{"formula": "tetragonal perovskite barium titanium oxide", "case": "Br_O defect, on the 1b site with 2 Ti neighbours at a mean 2.05 Å", "xc": "r²SCAN", "remark": "the perfect host is probably unstable at 0 K", "nearest-neighbour Br–Ti distance, charge state +1 [Å]": 2.42, "off-centre displacement of the Br atom at charge +1 [Å]": 0.06}